First-principles data

rev-vdW-DF2//r2SCAN+rVV10 predicts that RuO4 adsorbed on Si(100)-(2×1), with one NH2 and one H on each dimer, and every NH2 on the same side of the row (coverage 0.85 per nm², intact) (remark: not checked against measurements; the gap nearly closes, so it's sensitive to the cell and method; at best metastable, as a reacted form is lower in r2SCAN+rVV10; a bond of the surface opens) has an adsorption energy (negative if bound) of -2.56 eV. r2SCAN with HSE06 band edges gives interstitial Ta in MgZn7Se8 (space group F-43m) (an ordered alloy) (remark: a lower state may be missing; a further charge may be stable) a q_min (lowest stable charge state) of 0.00 e.